Computed values

## InCuS [R$\bar{3}$m, #166]
MACE-MPA-0 (machine-learned potential) results
E$_{f}$: -0.02 eV/atom

## PdPt3Si4 [Cc]
HSE06 hybrid DFT results
remark: doubtful: it includes the strain energy of another functional's geometry
E$_{f}$: -0.77 eV/atom

## Zn4AlGaO7 [P63/mmc]
DFT (PBEsol) results
E$_{f}$: -1.83 eV/atom

## C$_{12}$H$_{14}$N$_{4}$O$_{6}$Cd [P$\bar{1}$, #2]
rev-vdW-DF2 results
remark: doubtful: it includes the strain energy of another functional's geometry
E$_{f}$: -0.41 eV/atom

## LiCuSe [P6$_{3}$/mmc, #194]
HSE06 hybrid DFT results
remark: doubtful: it includes the strain energy of another functional's geometry
E$_{f}$: -0.77 eV/atom

## Ca$_{2}$LaAuSe$_{4}$ [Cmmm, #65]
DFT (PBEsol) results
E$_{f}$: -1.50 eV/atom

## Sc$_{3}$In$_{2}$Al$_{2}$N$_{7}$ [R3m, #160]
HSE06 hybrid DFT results
E$_{f}$: -1.11 eV/atom

## C$_{2}$HgN$_{2}$Se$_{2}$ [P2$_{1}$/c, #14]
r²SCAN+D3(BJ)-ATM results
E$_{f}$: 0.34 eV/atom